Calculations on thiophene adsorbed on Si(100)-(2×1), with one H on each dimer atom (molecular adsorbate, areal density 0.85 nm⁻²) with ωB97M-V//r2SCAN+rVV10 (remark: not checked against measurements) yield a binding energy to the surface (negative if bound) of -0.38 eV.